Formula; Space group; System; Method; Remark; Result
a-GaZnO (Ga:Zn = 1:5); -; "Zn atom (bonded to 4 O; 3.72 Å from the defect) at interstitial H (charge -1; as a hydroxyl; nearest metals Zn at 2.4 Å, Zn at 2.4 Å, Zn at 2.6 Å, Zn at 2.6 Å and Zn at 2.7 Å)"; LAK on r²SCAN geometries; "such values missed their lab check; a learned potential made the glass; metals trap two of the electrons, and in HSE06 such forms are almost never as stable as charge +1; includes a lasting rearrangement of the glass"; QCC C_Q for Zn-67 -13.0 MHz
monoclinic HfO2; P21/c, No. 14; Zr–H defect pair (Zr_Hf–H_i), charge +1, C1 symmetry, local vibrational mode: the highest of 2, mainly a stretch of O-H; PBEsol at r²SCAN's lattice; -; mode frequency (harmonic) 3251 cm⁻¹